BeCdPo2 in Pmn21; HSE06; lowest optical phonon at the zone centre (negative if imaginary): 25.64 cm⁻¹